At the RPBE ΔSCF on r2SCAN+rVV10 geometries level, a surface Co atom (bonded to 9 Co, and to Si and Cl of the adsorbate; 0.2 Å above the adsorbate-free surface's top heavy atom) beside reacted SiCl4 (split into Cl2Si (on Co) and 2 × Cl (on Co)) on bare Co(0001) (coverage 1.19 per nm²) (remark: its lab check passed, but had no case like this; other products may be lower; about the mean of a spin-split line) shows a Co 2p3/2 binding energy shift relative to the substrate peak of -0.17 eV.
According to PBEsol ΔSCF on r2SCAN+rVV10 geometries, a surface Co atom (bonded to 7 Si, and to Si of the adsorbate; 0.5 Å below the adsorbate-free surface's top heavy atom) beside reacted SiH4 (split into SiH3 (on Co) and H (on Co and Si)) on clean CoSi2(111) surface with Si–Co–Si trilayer termination (0.91 nm⁻² coverage) (remark: its lab check passed, but had no case like this; other products may be lower) has a Co 2p3/2 binding energy shift relative to the substrate peak of -0.03 eV.